Calculated properties

Q: What does r²SCAN+rVV10 give for a shorted capacitor of tetragonal (P4mm) PbTiO3 (001) between Ru(0001) electrodes (11 cation planes thick, ending in TiO2, hcp Ru strained to fit the film, abrupt single-domain model, at the interface that the polarization points toward) (remark: not checked against measurements)?
A: The density of atomic contacts across the interface between film-side O and electrode-side Ru is 8.0 per nm², the minimum distance between O in the film and Ru in the electrode is 2.16 Å, the average O(film)–Ru(electrode) contact distance is 2.24 Å, the density of atomic contacts across the interface between film-side Ti and electrode-side Ru is 29.2 per nm², the minimum distance between Ti in the film and Ru in the electrode is 2.40 Å and the average Ti(film)–Ru(electrode) contact distance is 2.99 Å.